With PBEsol, we obtain for the (10-10) surface of Li3LaBi2 (space group P-3m1) (16.2 Å film) an ionization potential of 3.75 eV.
Calculations on the W_{i}^0 defect in ordered W0.5Mo0.5Te2 (space group P-6m2) (cell size N_atoms = 24) with rVV10 yield a largest shift of a host atom of 1.527 Å.
With LDA, we obtain for SnO2 (space group P6_422) (remark: doubtful: it includes the strain energy of another functional's geometry) a formation energy of -1.47 eV per atom. As measured, SnO2 (P42/mnm) has a formation enthalpy of -138.1 kcal/mol (291 K).
With LDA, we obtain for the Ga3PAs2(010) surface (space group Imm2) (film thickness 17.8 Å) a surface energy of 0.82 J/m².